{"compound": "4H-SiC", "system": "Cl replacing C paired with vanadium replacing Si, 4H polytype, charge +3, spin 1/2, on the quasi-cubic site of C and the quasi-cubic site of Si, about Cs symmetry, nucleus: Si with 4 C at 1.87 to 1.90 Å, 3.21 Å from the atom with the most spin, mean of 2 alike", "method": "DD-PBE0 on HSE06 geometries", "remark": "the isotropic part lacks core polarization", "²⁹Si isotropic hyperfine coupling constant [MHz]": -8.24, "²⁹Si anisotropic hyperfine parameter b (with A∥ = a + 2b) [MHz]": -0.60}
{"compound": "*SiH4 + *Br → *SiH3 + *HBr on MoSi2(10-11) (hexagonal, Si-terminated)", "method": "RPBE//rev-vdW-DF2", "remark": "not checked against measurements; the surface itself rearranges", "ΔE_rxn (species adsorbed separately) [eV]": 0.60}
{"compound": "diffusion of P along the Σ11 (113)[1-10] symmetric tilt GB in fcc Cu", "method": "RPBE", "remark": "the same calculation in r2SCAN missed its lab check", "activation energy for diffusion along [1-10] (including any defect formation energy) [eV]": 1.16, "activation energy for diffusion along [33-2] (including any defect formation energy) [eV]": 1.35, "activation energy in the easiest direction minus the bulk value [eV]": -0.13, "activation energy of the triple product sδD_gb minus that of bulk diffusion (easiest direction) [eV]": -0.33}
{"compound": "a single Ni adatom on bare RuO2(110)", "method": "RPBE", "remark": "the same calculation in r2SCAN+rVV10 missed its lab check on barriers; the slab's magnetism may be an artefact", "adatom migration barrier for hopping in the most favourable direction [eV]": 0.373, "ΔE_hop, second easiest direction [eV]": 1.304}
{"compound": "ZrSi2", "space_group": "Cmcm, No. 63", "system": "Ca diffusion by exchange with a vacancy, substitutional on the Si site, bound to V_Si, lattice parameters c < a < b", "method": "PBEsol on r²SCAN geometries", "remark": "not checked against measurements; activation energies built on it missed their lab check", "migration energy along [100] [eV]": 1.74, "in-plane (010) migration barrier, upper bound [eV]": 1.80, "upper bound on the barrier to 3D long-range migration, E_m [eV]": 2.74, "highest saddle-point energy for solute jumps, relative to the most stable solute–vacancy pair [eV]": 1.74}
{"compound": "VC", "space_group": "Fm-3m, No. 225", "system": "B at a vacancy trap on the C sublattice", "method": "r2SCAN meta-GGA", "remark": "not checked against measurements; run without spin, though r2SCAN would give the crystal moments", "log₁₀(N_vac/N_host) for a trapped B fraction of 0.5 at T = 100 °C": -13.6, "log₁₀(N_vac/N_host) for a trapped B fraction of 0.5 at T = 400 °C": -7.6, "log₁₀(N_vac/N_host) for a trapped B fraction of 0.5 at T = 800 °C": -4.8}
{"compound": "a-Si3N4 with NH2 and NH surface densities of 4.3 and 4.3 nm⁻²", "system": "band of the Hf-N stretch of N bonded to two C and Hf (mixed with the torsion of CH3 bonded to N; one mode per cell) at the reacting site after the step N-H* + Hf(NMe2)4 → N-Hf(NMe2)3* + HNMe2, 1.2 nm² supercell", "method": "DFT (PBEsol)", "remark": "not checked against measurements; one small patch, and a learned potential made the glass; the product may have lower forms; less sure, as it couples to atoms that were held; rough, from few k-points", "integrated IR absorption intensity per cell, summed over both in-plane polarisations [km/mol]": 0.2}
{"compound": "Ge–O bond cleavage in Ge(OH)3-OGe(OH)3 (a cluster model of GeO2) by HF2⁻ in aqueous solution", "system": "1 M etchant, no further explicit water, associative path", "method": "r²SCAN-D4/SMD//B3LYP-D4", "remark": "this method missed its lab check; the vibrations don't confirm a saddle; with so few waters the barrier may be far off", "Gibbs energy of activation at 25 °C taken as the largest increase from the reactants or any preceding minimum [kJ/mol]": 33.2, "log10 of the per-bond transition state theory rate in s⁻¹ at 25 °C in 1 M etchant": 7.0}
{"compound": "clean iridium (111) surface", "system": "ordered monolayer of the thiol C11H25NS (R-SH → RS* + ½ H2, R = 11-aminoundecyl), 5.24 molecules/nm², 1 per cell", "method": "optB88-vdW on rev-vdW-DF2 geometries", "remark": "this kind of calculation missed its lab check; such changes were mostly too negative; noisy by about 0.05 eV", "Φ_coated − Φ_uncoated [eV]": -2.61}
{"compound": "a-SiO2 (4.1 F/nm²)", "system": "etch step (*O)3SiF + HF(g) + H2O(g) → (*O)2SiF2 + *OH + H2O(g) (HF breaking the Si-O back bond, with H2O as the proton's relay), reacting Si: initial d(Si-F) = 1.56 Å, d(Si-O) = 1.61, 1.62, 1.64 Å, 1.64 Å bond broken, 1.45 nm² supercell", "method": "HSE06-D3(BJ)//r²SCAN+rVV10", "remark": "r2SCAN+rVV10 missed its lab check on barriers; one patch of a glass that a learned potential made; one site of one small amorphous model; the surface is metastable, as it has a lower form", "barrier height ΔE‡ above the adsorbed pre-reaction complex [eV]": 0.93, "ΔE‡ measured from the separated reactants [eV]": -0.01, "reverse activation energy relative to the adsorbed products [eV]": 1.76}
{"compound": "intermediate in the insertion channel leading to MoO(SiClF2)Cl2 in the gas-phase MoOCl3 + SiF2 reaction", "system": "doublet, old and new bonds simultaneously present", "method": "PBE0-D3(BJ)//ωB97X-D3(BJ)", "remark": "not checked against measurements", "relative enthalpy at 298 K (vs. separated reactants) [kJ/mol]": -122.2}
{"compound": "amorphous oxide with a metal composition of In:Ga:Zn = 4:1:1", "system": "metal with a share of the trapped electrons at an O vacancy (charge 0)", "method": "LAK on r²SCAN geometries", "remark": "such values missed their lab check, which had only other elements; a learned potential made the glass; some sites may ionize in a larger cell; some sites aren't minima in HSE06; some sites include a lasting rearrangement of the glass", "unsigned ¹¹⁵In QCC (C_Q), avg. of 36 In sites [MHz]": 240, "¹¹⁵In C_Q magnitude (min. of 36 In sites) [MHz]": 90, "magnitude of the ¹¹⁵In NQCC C_Q, highest of 36 In-occupied sites [MHz]": 460, "1σ scatter of absolute ¹¹⁵In C_Q values over 36 sites occupied by In [MHz]": 84, "mean magnitude of the ¹¹⁵In quadrupolar coupling constant C_Q over the 5 sites coordinated by 3 O [MHz]": 321, "mean magnitude of the ¹¹⁵In quadrupolar coupling constant C_Q over the 24 sites coordinated by 4 O [MHz]": 239}